At the r2SCAN level, an H atom (neighbours Zn at 1.66 Å (which has 3 O), Zn at 1.75 Å (3 O); nearest O at 2.69 and 2.70 Å) at an O vacancy holding one H (charge -1; as H on metal; the missing O was bonded to 1 In and 3 Zn; nearest metals Zn at 1.7 Å, Zn at 1.9 Å, Zn at 2.6 Å, In at 3.1 Å and Ga at 3.3 Å) in amorphous InGaZnO4 (remark: such values missed their lab check, which had only other elements; a learned potential made the glass; metals trap two of the electrons, and in HSE06 such forms are almost never as stable as charge +1) shows a ²H NMR quadrupolar coupling parameter C_Q of 0.054 MHz and a quadrupolar asymmetry parameter η_Q of 0.45.